{"compound": "Nb8C3N3", "space_group": "C222", "method": "PET-OMAD-S (machine-learned potential)", "ΔHf [eV per atom]": -0.91}